LAK on r²SCAN geometries run on amorphous In-Ga-Zn-O (In:Ga:Zn = 1:3:6), In atom (bonded to 5 O; 3.96 Å from the defect) at an O vacancy holding one H (charge -1; as H on metal; the missing O was bonded to 1 Ga and 2 Zn; nearest metals Ga at 1.5 Å, Zn at 1.7 Å, Zn at 1.8 Å, Zn at 2.7 Å and Ga at 3.3 Å) (remark: such values missed their lab check, which had only other elements; a learned potential made the glass; metals trap two of the electrons, and in HSE06 such forms are almost never as stable as charge +1) finished: quadrupole coupling C_Q of ¹¹⁵In = 191 MHz
BEEF-vdW on rescaled rev-vdW-DF2 geometries run on Ag in place of one Al atom 4.4 Å below the Al/Ir-terminated IrAl(110) surface (remark: the same calculation in rev-vdW-DF2 missed its lab check on pure metals) finished: substitution energy (Ag taken from solid Ag, Al returned to solid Al) = 3.40 eV
r²SCAN+rVV10 run on amorphous hydrogenated silicon nitride (SiN:H) with 20 atomic percent hydrogen (simulation cell Si44N62H26), one Xe atom, most stable site in a single supercell, center 2.17 Å from the nearest unperturbed host atom, shortest guest–host distance d(Xe–H) = 2.53 Å, static (remark: the glass is a bond-switching model) finished: Bader charge of Xe = 0.04 e, largest displacement of an atom of the glass = 0.47 Å, strain energy of the glass = 0.41 eV
r²SCAN run on a-Ga-Zn-O (cation ratio Ga:Zn = 2:1), Ga atom (bonded to 4 O at 1.80 to 1.90 Å), defect-free quenched configuration #2 (remark: such values missed their lab check; a learned potential made the glass) finished: quadrupole coupling C_Q of ⁷¹Ga = -16.0 MHz, field-gradient asymmetry η = 0.65